Nb₃W (space group P4/mmm, No. 123) by DFT (PBEsol) → volume 17.0 Å³/atom